{"formula": "slab model of the tetragonal HfO2 (110) surface (P42/nmc, free-standing, 6 cation layers)", "case": "indexed on a 3.6 × 3.6 × 5.2 Å cell, with 2 × (O replaced by 2 F) on each face per 26 Å² cell", "xc": "r2SCAN+rVV10", "remark": "not checked against measurements", "total energy of the corresponding bulk phase relative to the bulk m-phase (P21/c) [meV per cation]": 127.8}